DFT results

According to HSE06, cubic perovskite CsYbCl3 (space group Pm-3m) (+2.4% uniaxial strain along [110]) has a computed direct band gap of 3.123 eV.
At the MACE-MPA-0 (machine-learned potential) level, SiSn (space group P6_3mc) shows a min. optical phonon freq. at Γ (imag. as negative) of 26.54 cm-1.